- K3RhAs in P4/nmm: r²SCAN magnetic moment per atom 0.00 μ_B/atom
- PdIrO4 in P2/m: r²SCAN magnetic moment per atom 0.00 μ_B/atom
- K3Ni(CN)3 in P63/m: r²SCAN magnetic moment per atom 0.00 μ_B/atom
- CaAlSiH in P3m1: r2SCAN+rVV10 magnetic moment per atom 0.00 μ_B/atom
- La5Sn3C in P63/mcm: r2SCAN+rVV10 magnetic moment per atom 0.10 μ_B/atom
- LaRu2As2 in I4/mmm: r²SCAN magnetic moment per atom 0.00 μ_B/atom
- Cs2BaHg2F4 in P-1: r2SCAN+rVV10 magnetic moment per atom 0.00 μ_B/atom
- dimagnesium titanate (Mg2TiO4) in P4122: r2SCAN+rVV10 magnetic moment per atom 0.00 μ_B/atom
- BaGa2Te4 in C222: r2SCAN+rVV10 magnetic moment per atom 0.00 μ_B/atom
- W2O2BrCl3 in Cm: r2SCAN+rVV10 magnetic moment per atom 0.00 μ_B/atom
- BaSrZn in I4mm: PBE magnetic moment per atom 0.00 μ_B/atom
- gallium sesquitelluride (Ga2Te3) in Cc: r²SCAN magnetic moment per atom 0.00 μ_B/atom
- Nb2PtAl in Fm-3m: r²SCAN magnetic moment per atom 0.32 μ_B/atom
- NASICON-type RbSn2(PO4)3: r²SCAN magnetic moment per atom 0.00 μ_B/atom
- strontium gallate (SrGa2O4) in I-4: HSE06 magnetic moment per atom 0.00 μ_B/atom
- NaMgAlF6 in R3: r²SCAN magnetic moment per atom 0.00 μ_B/atom
- Li2TlB2 in R-3m: r2SCAN+rVV10 magnetic moment per atom 0.00 μ_B/atom
- GaAlTeO6 in P312: PBE magnetic moment per atom 0.00 μ_B/atom
- LiSb3O4Br2 in Amm2: r²SCAN magnetic moment per atom 0.00 μ_B/atom
- Ti3Sn2C2 in P-3m1: r²SCAN magnetic moment per atom 0.00 μ_B/atom
- Cd3In in Pm-3m: r2SCAN+rVV10 magnetic moment per atom 0.00 μ_B/atom
- PbLaO2Br in Cmcm: r²SCAN magnetic moment per atom 0.00 μ_B/atom
- ScCuSi in P4/nmm: r²SCAN magnetic moment per atom 0.00 μ_B/atom
- TiAuCd3 in P4/nmm: r2SCAN+rVV10 magnetic moment per atom 0.00 μ_B/atom
- TiTa6W in R-3m: r2SCAN+rVV10 magnetic moment per atom 0.00 μ_B/atom
- InTeBr in P21/c: r2SCAN+rVV10 magnetic moment per atom 0.00 μ_B/atom
- LuInS2 in R-3m: r²SCAN magnetic moment per atom 0.00 μ_B/atom
- Sb3S4Cl in P21: r2SCAN+rVV10 magnetic moment per atom 0.00 μ_B/atom
- calcium pyrovanadate (Ca2V2O7) in C2/m: r²SCAN magnetic moment per atom 0.00 μ_B/atom
- As2O3Te2Cl8 in P-43m: r2SCAN+rVV10 magnetic moment per atom 0.00 μ_B/atom
- Hf4Zr4N in P-3m1: r²SCAN magnetic moment per atom 0.00 μ_B/atom
- Rb2ScInF6 in Fm-3m: r2SCAN+rVV10 magnetic moment per atom 0.00 μ_B/atom